With r2SCAN, we obtain for Nb3WMo3 in R3m (+1% biaxial strain in the (0001) plane) an out-of-plane strain normal to (0001) of -0.725 %.